formula & symmetry & theory & density [g/cm³] \\
\hline
Mn₃VSb₂(PO₄)₆ & R3, no. 146 & r2SCAN+U & 3.65 \\
BiTeS & C2/m, no. 12 & r2SCAN+rVV10 & 6.71 \\
Y₃Sn₂ & P4/mbm, no. 127 & r2SCAN & 5.86 \\
Sr₂Pd₃SnGe₄ & P4̄m2, no. 115 & r2SCAN & 7.21 \\
Ca3GeO & Pnma & r2SCAN & 3.32 \\
1T-lithium vanadium disulfide & - & r2SCAN & 3.21 \\
Zr₆In₂N & Fm3̄m, no. 225 & r2SCAN & 7.19 \\
AgPdRhF₆ & P4₂nm, no. 102 & r2SCAN & 5.63 \\